First-principles data

Calculations on Ba-doped polar orthorhombic ZrO2 (Pca2₁) with Ba on 6.25% of cation sites and charge-compensating vacancies on 3.12% of O sites (ε = +2% (biaxial), (001) film, Zr30Ba2O62 SQS supercell, uniform P reversal, oxygen moving across the cation planes via a Pbcm structure) with GGA-PBEsol (remark: the same calculation in r2SCAN+rVV10 missed its lab check; real films switch at far lower fields) yield an intrinsic coercive field from the path's steepest slope (forward) of 14.8 MV/cm and an intrinsic coercive field from the path's steepest slope (backward) of 14.7 MV/cm.
Calculations on Al(C2H5)2(dmap) adsorbed on Al/Cu-terminated θ-CuAl2(101) (dmap: 1-dimethylamino-2-propoxide) with detailed balance with unit sticking on r2SCAN+rVV10//rev-vdW-DF2 (remark: the same calculation in rev-vdW-DF2 missed its lab check on binding energies) yield a log10 of the desorption rate constant in s⁻¹ (200 °C) of 0.1, a log10 of the desorption rate constant in s⁻¹ (300 °C) of 3.3 and a log10 of the desorption rate constant in s⁻¹ (400 °C) of 5.5.
With HSE06 ΔSCF on r2SCAN geometries, we obtain for an O atom (neighbours Zn at 2.01 Å (which has 4 O), In at 2.10 Å (4 O), In at 2.23 Å (5 O), In at 2.28 Å (6 O)) in amorphous mixed oxide of indium, gallium and zinc in the atomic proportions 2:1:2 (non-defective cell, melt-quench realization 6) (remark: not checked against measurements; a learned potential made the glass) a core-level O 1s binding-energy shift (relative to its element's mean in the defect-free film) of 0.28 eV.
Calculations on ZB GaN containing 12.5% zinc and 12.5% tin (cation basis) (zero pressure, one Ga36Zn6Sn6N48 SQS) with r2SCAN+rVV10 yield an effective coordination number of Ga of 4.0, a mean bond length of Ga of 1.949 Å, an effective coordination number of Sn of 4.0, a mean bond length of Sn of 2.053 Å, an effective coordination number of Zn of 4.0 and a mean bond length of Zn of 2.023 Å.
With HSE06 on r2SCAN geometries, we obtain for a Ga atom (bonded to 4 O and 1 H; to 5 O without the defect; 1.74 Å from the defect) at interstitial H (charge -1; as H on metal; nearest metals Zn at 1.7 Å, Ga at 1.7 Å, Zn at 2.5 Å, Ga at 2.9 Å and Ga at 3.1 Å) in a-GaZnO (Ga:Zn = 5:1) (remark: such values missed their lab check; a learned potential made the glass; usually not the lowest form at this charge) a quadrupole coupling C_Q of ⁷¹Ga of -25.7 MHz.
With HSE06 on r2SCAN geometries, we obtain for an O atom (neighbours Ga at 1.96 Å (which has 5 O), Ga at 1.99 Å (4 O), In at 2.31 Å (6 O), In at 2.41 Å (7 O); 2.33 Å from the defect) at an O vacancy with one H 3.1 Å away (charge 0; as H on metal; the missing O was bonded to 1 In and 2 Ga; the metals nearest to the vacant site are Ga at 1.9 Å, Ga at 2.2 Å, In at 2.2 Å, Ga at 2.6 Å and Ga at 3.5 Å) in a-InGaO (In:Ga = 1:1) (remark: a learned potential made the glass; it may ionize in a larger cell; this form is never the stable one in HSE06) a net s spin on the atom (in its PAW sphere) of 0.005 electrons and a net p spin on the atom (in its PAW sphere) of 0.046 electrons.
Calculations on a fluorine interstitial neighboring substitutional beryllium on the gallium site (F_i–Be_Ga) in wurtzite GaN (P63mc) (charge 0, C1 symmetry, local vibrational mode: the 3rd highest of 5, in a phonon gap) with r2SCAN meta-GGA yield a share of the mode's kinetic energy (on the defect's Be) of 0.39, a share of the mode's kinetic energy (on an N 1.72 Å from the defect's Be) of 0.20, a share of the mode's kinetic energy (on an N 1.80 Å from the defect's Be) of 0.18, a share of the mode's kinetic energy (on an N 1.74 Å from the defect's Be) of 0.04 and an angle of the motion from the c axis (for the defect's Be) of 90 degrees.
With harmonic transition-state theory on rev-vdW-DF2, we obtain for the Rh(acac)(CO)2* → Rh(acac)(CO)* + CO* step on rhodium (211) bearing 11.2 B per nm² (1.78 nm² cell, acac: acetylacetonate) (remark: this method missed its lab check on clean surfaces' barriers; the surface itself rearranges; may be too fast, as any rise to the separated fragments isn't counted) a log10 of the forward rate constant in s⁻¹ (200 °C) of 11.3, a log10 of the forward rate constant in s⁻¹ (300 °C) of 11.7, a log10 of the forward rate constant in s⁻¹ (400 °C) of 11.9 and a log10 of the reaction probability per collision from the gas (300 °C) of 0.0.
With PBEsol on HSE06 geometries, we obtain for a native nitrogen interstitial neighboring substitutional zirconium on the aluminum site (N_i–Zr_Al) in wurtzite AlN (charge -1, spin 1/2, about C1 symmetry, nucleus: Zr with 5 N at 2.04 to 2.13 Å, part of the defect, 2.04 Å from the atom with the most spin) (remark: this charge is never the stable one; the isotropic part lacks core polarization) an axial ⁹¹Zr hyperfine coupling b (A∥ = a + 2b) of 1.64 MHz.
Calculations on ZnTe (F-43m) with 6.25% of the Te atoms replaced by Sb (1.1×10²¹ cm⁻³) (periodically repeated neutral impurity, at the pure host's r2SCAN+rVV10 lattice constants, SOC not included) with LAK on r2SCAN geometries (remark: not checked against measurements) yield a mean energy of the Sb p level in the valence band (above the valence band edge) of -0.63 eV, a bottom of the Sb p level in the valence band (above the valence band edge) of -0.91 eV, a top of the Sb p level in the valence band (above the valence band edge) of -0.32 eV, a filling of the Sb p level in the valence band of 100 % and a share on Sb of the Sb p level in the valence band of 32 %.
With ωB97X-D3(BJ), we obtain for the activated complex in the gas-phase protolytic reaction between Mo(CH2CHCH2)4 and CH3OH that yields Mo(CH2CHCH2)3(CH3O) and CH3CHCH2 (singlet pathway) a Mo-C distance (breaking bond) of 2.58 Å, a Mo-C Mayer bond order (breaking bond) of 0.73, a H-O distance (breaking bond) of 1.25 Å, a H-O Mayer bond order (breaking bond) of 0.37, a Mo-O distance (forming bond) of 2.18 Å and a Mo-O Mayer bond order (forming bond) of 0.39.
Calculations on the reaction NH3(g) → NH2* + H* (dissociative adsorption; NH2 goes to the In adatom and H to the N rest atom) at an adatom and the nearest rest atom (bare In and bare N) on InN(000-1)-(2×2)-In_ad, clean surface (1.30 nm² surface cell) with r2SCAN+rVV10 yield a Bader charge of the reacting In atom at the transition state of 1.43 e and a Bader charge of the reacting H atom at the transition state of 0.49 e.
With HSE06 on r2SCAN geometries, we obtain for an O atom (bonded to 4 Zn; 3.29 Å from the defect) at interstitial H (charge +1; as a hydroxyl; nearest metals Zn at 2.4 Å, Zn at 2.5 Å, Zn at 2.5 Å, Zn at 2.6 Å and Zn at 2.6 Å) in a-InZnO (In:Zn = 1:5) (remark: such values missed their lab check; a learned potential made the glass; includes a lasting rearrangement of the glass) a quadrupole coupling C_Q of ¹⁷O of -2.41 MHz.
With r2SCAN molecular dynamics, we obtain for a recoil event initiated on the antimony sublattice of AlSb (F-43m) (24.8 eV PKA bonded to 4 Al, 144-atom supercell, 0 K, recoil along [-0.08 -1 -0.75], 33° from the direction to a bonded neighbor, impact parameter 0.7 Å relative to the Sb atom 4.3 Å ahead, single trajectory) a kinetic energy of the struck atom (at 863.75 fs) of 0.24 eV, a kinetic energy of the struck atom (at 1291.5 fs) of 0.33 eV and a kinetic energy of the struck atom (at 1936.32 fs) of 0.25 eV.
Calculations on substitutional titanium on the antimony site (TiSb) in antimonselite (Sb2Se3) (4c Wyckoff site, 5 Se neighbors, mean distance 2.84 Å) with DD-RSH-CAM (remark: a lower state may be missing; less sure for a partly filled d or f shell; this method missed its lab check) yield a transition level above valence band (+1/0) of 0.63 eV and a transition level below conduction band (+1/0) of 0.74 eV.
With PBEsol ΔSCF on HSE06 geometries, we obtain for an N atom (bonded to 1 N at 1.64 Å, 2 Si at 1.77 to 1.82 Å and 1 Ga at 2.06 Å; 2.7 Å from the defect's centre; 1.4 Å into the amorphous Si3N4 from the interface at the metal face (0001) of Al0.25Ga0.75N) at an N dangling bond (backed by two Si and one Ga) (charge +1; 1.3 Å into the amorphous Si3N4 from the interface at the metal face (0001) of Al0.25Ga0.75N) in a stack of Al0.25Ga0.75N capped with Si3N4 on its polar surfaces (remark: atoms' shifts narrowly missed their lab check; one small model of the interface; includes a wider rearrangement of the stack) a core-level N 1s binding-energy shift (relative to the same atom without the defect) of 2.33 eV, an initial-state part of the N 1s shift (relative to the same atom without the defect) of 2.63 eV and a final-state (screening) part of the N 1s shift (relative to the same atom without the defect) of -0.30 eV.